Calculated properties

| Crystal | Symmetry | Case | Method | Result |
|---|---|---|---|---|
| InAlO3 | C2/m | (001) surface, 11.7 Å film | PBE | E_surf 1.37 J m⁻² |
| ordered In₀.₅Ga₀.₅Sb | Cm | Te_Sb (site 3 of 6), 16.7% Te | r2SCAN | computed ε(lowest unoccupied) − ε(highest occupied) 0.000 eV |